First-principles data

gaseous Co(OAc)⁻, quartet, rearranged, anion of: (acetato)cobalt / PBE0-D3(BJ)//ωB97X-D3(BJ) (remark: the doublet is spin-contaminated, so the true gap may differ much) / ΔE_elec (doublet − quartet): 0.55 eV
gaseous WHF2, name: difluorohydridotungsten / r2SCAN-D4//ωB97X-D3(BJ) (remark: a ground state's spin is unsure) / ΔE_elec (doublet − quartet): 0.14 eV
gaseous NbMe3⁻, quartet, anion of: trimethylniobium / B2GP-PLYP-D3(BJ)//ωB97X-D3(BJ) (remark: the doublet is spin-contaminated, so the true gap may differ much) / ΔE_elec (doublet − quartet): 0.35 eV
gaseous NiOI, name: iodooxonickel / PBE0-D3(BJ)//ωB97X-D3(BJ) (remark: the doublet is spin-contaminated, so the true gap may differ much) / ΔE_elec (doublet − quartet): 0.30 eV